Formula & Symmetry & System & Method & Remark & Result \\
\hline
one adsorbed rhodium atom on the (100) surface of Rh & - & - & RPBE & the same calculation in r2SCAN+rVV10 missed its lab check on metal adatoms & E_b of the adatom relative to the free atom (negative = bound) -4.318 eV \\
Ta(HCl)(NH)Cl2 adsorbed on the nitrogen-terminated (10-11) face of epsilon-phase TaN & - & - & rev-vdW-DF2 & some starts fell apart, so it may be short-lived & nearest-neighbour Ta_ads–N_surf distance 2.12 angstrom; shortest bond from adsorbate Ta to surface Ta 2.79 angstrom; nearest-neighbour Cl_ads–Ta_surf distance 2.54 angstrom; nearest-neighbour N_ads–Ta_surf distance 2.16 angstrom; longest tantalum-chlorine bond length in the adsorbate 2.95 angstrom; Cl–H bond length in the adsorbate 1.32 angstrom \\
amorphous In-Ga oxide (In:Ga = 3:1) & - & In atom (bonded to 5 O and 1 H; to 5 O without the defect; 2.04 Å from the defect) at an O vacancy holding one H (charge +1; as H on metal; the missing O was bonded to 3 In; nearest metals In at 2.0 Å, In at 2.1 Å, In at 2.2 Å, In at 3.7 Å and In at 3.7 Å) & r2SCAN & such values missed their lab check, which had only other elements; a learned potential made the glass; the sign means little, as η is near 1 & QCC C_Q for In-115 -342 MHz; quadrupolar asymmetry 0.95 \\
amorphous HfO2 with 6.7 OH per 100 Å² of surface & - & reaction O-H* + Hf(OtBu)4 → O-Hf(OtBu)3* + tBuOH (Hf(OtBu)4 = tetrakis(tert-butoxo)hafnium) at a full inhibitor layer of (dimethylamino)trimethylsilane (bound by SiMe3(NMe2) + H* → SiC3H9* + C2H7N; 2.5 per nm²), less one molecule per cell,, 1.19 nm² cell & HSE06-D3(BJ)//r2SCAN+rVV10 & not checked against measurements; crowded by its periodic images; one patch of a glass that a learned potential made & transition-state energy relative to the adsorbed state 1.63 eV \\
CoSi2(111) without adsorbates, its outer trilayer consisting of one Co plane between two Si planes & - & surface Si atom (bonded to 3 Co and 3 Si, and to C of the adsorbate; level with the adsorbate-free surface's top heavy atom) beside intact adsorbed CH2, coverage 0.91 per nm² & RPBE ΔSCF on r2SCAN+rVV10 geometries & its lab check passed, but had no case like this & Si 2p3/2 binding energy (referenced to the Fermi level, calibrated to one measured line) 98.97 eV; Si 2p3/2 chemical shift referenced to the substrate's own Si 2p3/2 line -0.53 eV \\
polar o-HfO2 with 6.25% of the cations replaced by Ti & - & (001) film at +1% biaxial strain, one quasi-random Hf30Ti2O64 cell & r2SCAN+rVV10 & - & average effective coordination number of Ti 5.6; average bond length l_av of Ti 2.003 angstrom; average effective coordination number of Hf 6.7; average bond length l_av of Hf 2.135 angstrom; average effective coordination number of O 3.3; average bond length l_av of O 2.125 angstrom \\
reaction SiCl2(NH2)(g) + e⁻ → SiCl2(g) + NH2⁺(g) + 2e⁻ & - & - & CCSD(T)//ωB97X-D3(BJ) & not checked against measurements & minimum energy thermochemically required for the reaction at 0 K 13.84 eV \\
zinc-blende GaP & F-43m & H migration by the interstitial mechanism, path: the lowest for long-range travel, charge +1 & r2SCAN & not checked against measurements & migration barrier E_m 0.77 eV; migration volume ΔV_m = ∂E_m/∂P -6.3 Å³; dE_m/dε for in-plane biaxial strain, (001) plane (ε > 0 in tension, min. over orientations) 23 meV/%; dE_m/dε for in-plane biaxial strain, (001) plane (ε > 0 in tension, max. over orientations) 72 meV/%; smallest signed change in migration barrier per unit tensile strain over all orientations, uniaxial stress along [110] 8 meV/%; maximum strain derivative of the migration barrier over orientations, uniaxial stress along [110] (tensile strain positive) 63 meV/% \\
amorphous Si3N4 with 4.3×10¹⁴ cm⁻² NH2 and 4.3×10¹⁴ cm⁻² NH & - & reaction WF6 → WF5* + F* at a full inhibitor layer of acetylacetone (enol) (bound by Hacac + NH2* → C5H7O2* + NH3; 3.4 per nm²), less one molecule per cell,, 1.16 nm² cell & r2SCAN+rVV10 & an unconfirmed saddle; one patch of a glass that a learned potential made; the slab has a lower form & transition-state W–N distance (reacting atoms) 2.03 angstrom; transition-state F–Si distance (reacting atoms) 1.76 angstrom; transition-state W–F distance (reacting atoms) 2.19 angstrom; transition-state N–Si distance (reacting atoms) 2.49 angstrom \\
Cl loss from SiH3Cl⁺ to give SiH3⁺ in the gas phase & - & - & ωB97M-V//ωB97X-D3(BJ) & not checked against measurements & fragmentation energy at 0 K 1.47 eV \\
reaction ScCp3(g) + 5/2 [AlI3]2(g) + 8 H2(g) → Al3Sc(s) + 2 AlCp(g) + CpH(g) + 15 HI(g) & - & - & ωB97M-V with measured sublimation enthalpies and rev-vdW-DF2's formation energy of the solid & this method missed its lab check & enthalpy change of the reaction at 298 K 19.24 eV \\
gas-phase reaction SiMe3(OtBu) → SiMe3 + OtBu & - & - & PBE0-D3(BJ) & - & Si-O bond distance to the departing ligand in the reactant complex 1.648 angstrom; Wiberg-Mayer bond order to the leaving group (total) 0.79; relaxed bond stiffness (inverse compliance) of the bond being cleaved 435 N/m; Bader charge of the leaving ligand in the reactant -0.83 e; non-ZPE-corrected dissociation energy to fragments in their unrelaxed geometries 481 kJ mol⁻¹ \\
α-cristobalite SiO2(101) with 4.9 F per nm² & - & etch step (*O)3SiF + CF3(g) → (*O)2SiF• + *OCF3 (CF3• breaking the Si-O back bond, from the O side), 1.63 nm² cell & transition-state theory on ωB97M-V//r2SCAN+rVV10 with a CCSD(T) cluster correction & this method missed its lab check on barriers; semilocal DFT tends to lower or remove radicals' barriers & log10 of the reaction rate per free site (s⁻¹) from the gas at 1 Torr and 25 °C -56.1; log10 of the reaction rate per free site (s⁻¹) from the gas at 1 Torr and 250 °C -31.5; log10 of the reaction rate per free site (s⁻¹) from the gas at 1 Torr and 600 °C -18.2; log10 of the unimolecular rate constant in s⁻¹ at 25 °C, adsorbed state to transition state -48.7; log10 of the unimolecular rate constant in s⁻¹ at 250 °C, adsorbed state to transition state -23.1 \\
Cu & Fm-3m & free-standing (110) slab, 5.06 nm thick,, 40 atomic layers & PBEsol on rescaled r2SCAN geometries & not checked against measurements & formation energy per atom relative to the parent bulk crystal at 0 K 0.052 eV/atom; excess energy normalized by the nominal surface area at 0 K 1.87 J/m² \\
adsorbate-free Pt(111) & - & one impact of a neutral 4 eV Xe atom, incident at 45° from the normal, on a line that passes 0.70 Å from Pt at the top and 1.57 Å from Pt at the top, slab at 0 K, depths below the host's highest atom, negative above it & r2SCAN molecular dynamics & one trajectory, not a mean & projectile kinetic energy at 167.1 fs 1.60 eV; projectile kinetic energy at 179.1 fs 1.62 eV; projectile kinetic energy at 215.1 fs 2.26 eV; projectile kinetic energy at 251.1 fs 2.43 eV; projectile kinetic energy at 323.1 fs 2.41 eV; projectile kinetic energy at 359.1 fs 2.38 eV \\
a single Mo adatom on bare RuAl(110) & - & - & rev-vdW-DF2 & the same calculation in r2SCAN+rVV10 missed its lab check on metal adatoms & E_b of the adatom relative to the free atom (negative = bound) -5.347 eV \\
amorphous 4:2:3 indium-gallium-zinc oxide & - & Zn atom (neighbours O at 1.91, 1.99, 2.00 and 2.03 Å; nearest metal Zn at 2.76 Å; 2.0 Å from the defect) at an O vacancy (charge +2; the missing O was bonded to 2 In, 1 Ga and 1 Zn; nearest metals Zn at 2.0 Å, In at 2.3 Å, In at 2.4 Å, Ga at 2.5 Å and Ga at 2.7 Å) & r2SCAN & not checked against measurements; a learned potential made the glass; without the cell's charged background, about 0.2 eV higher per unit of positive charge; with the core hole its sign may differ & Zn 1s XPS binding energy shift (initial-state approximation) referenced to the mean of all Zn sites in the defect-free film 0.68 eV; Zn 1s binding energy shift in the initial-state approximation, relative to the same atom without the defect 0.90 eV \\
amorphous InGaZnO4 of low density (5.24 g/cm³) & - & In atom (neighbours O at 2.00, 2.03, 2.15 and 2.20 Å; nearest metal Zn at 3.11 Å; 2.33 Å from the defect) at an O vacancy (charge +2; the missing O was bonded to 1 In, 1 Ga and 1 Zn; nearest metals In at 2.3 Å, Zn at 2.4 Å, Ga at 2.8 Å, In at 3.1 Å and Ga at 3.4 Å) & r2SCAN & not checked against measurements; a learned potential made the glass; without the cell's charged background, about 0.2 eV higher per unit of positive charge; with the core hole its sign may differ & In 1s XPS binding energy shift (initial-state approximation) referenced to the mean of all In sites in the defect-free film 1.24 eV; In 1s binding energy shift in the initial-state approximation, relative to the same atom without the defect 1.16 eV \\
indium zinc oxide (amorphous, 1 In per 5 Zn) & - & Zn atom (bonded to 5 O; 3.42 Å from the defect) at interstitial H (charge -1; as H on metal; nearest metals Zn at 1.6 Å, In at 2.1 Å, Zn at 2.6 Å, Zn at 3.2 Å and Zn at 3.2 Å) & r2SCAN & not checked against measurements; a learned potential made the glass; usually not the lowest form at this charge; without the cell's charged background, about 0.2 eV higher per unit of positive charge; with the core hole its sign may differ & Zn 1s XPS binding energy shift (initial-state approximation) referenced to the mean of all Zn sites in the defect-free film 0.04 eV; Zn 1s binding energy shift in the initial-state approximation, relative to the same atom without the defect -0.11 eV \\
Re3B & Cmcm & - & PBEsol & not checked against measurements; the lattice has imaginary phonons at 295 K in one or more functionals & A_FS (sum of spin-up and spin-down) 33.2 Å⁻²; average Fermi velocity 4.99 ×10⁵ m/s; density of states at the Fermi level 0.578 states/(eV atom) \\
ZrPtAl & P-62m & r2SCAN structure & r2SCAN + spin-orbit coupling & - & ρλ along the a axis at constant λ 33.5 ×10⁻¹⁶ Ω m²; ρ₀λ product along c (constant mean free path approximation) 9.99 ×10⁻¹⁶ Ω m²; resistivity times electron mean free path (same λ for all states, from the directional mean of the conductivity) 18.8 ×10⁻¹⁶ Ω m² \\
reaction N2H4* + Cl* → NH2NH* + HCl* on the N/Ti-terminated TiN(100) surface & - & - & harmonic transition-state theory on r2SCAN+rVV10//rev-vdW-DF2 & the same calculation in rev-vdW-DF2 missed its lab check on barriers; freeing the products takes more than this barrier; only an estimate, as no saddle converged; a reactant or product has no intact minimum & log10 of the forward rate coefficient in s⁻¹ per surface site at 200 °C, for unit coverages of the reactants -2.2; log10 of the forward rate coefficient in s⁻¹ per surface site at 300 °C, for unit coverages of the reactants 0.7; log10 of the forward rate coefficient in s⁻¹ per surface site at 400 °C, for unit coverages of the reactants 2.8 \\
the first transition state in the aqueous cleavage of the Si-Si bond of Si(OH)3-SiH3 (a cluster model of silicon) by water & - & 1 further explicit water, in pure water, associative path; at this point: Si-O forms & ωB97M-V/SMD//B3LYP-D4 & - & Si-Si Wiberg bond order (bond to the leaving group) 0.85; partial charge on the central Si from IAO population analysis 1.55 e; IAO charge on the leaving Si 0.20 e; Wiberg bond order (WBO) of the forming silicon–oxygen bond 0.23 \\
gas-phase ion-pair formation e⁻ + PCl2(SMe) → PCl2⁺ + SMe⁻ + e⁻ & - & - & PBE0-D3(BJ)//ωB97X-D3(BJ) & not checked against measurements & minimum energy thermochemically required for the reaction at 0 K 9.62 eV \\